crystal; system; functional; result
gaseous CoH⁺; quartet, cation of: cobalt monohydride; ωB97X-D3(BJ); Co-H distance 1.519 Å
gaseous CoHCl2⁺; quartet, rearranged, cation of: dichlorohydridocobalt; ωB97X-D3(BJ); "Co-H distance 2.893 Å; shortest Co-Cl distance 2.053 Å"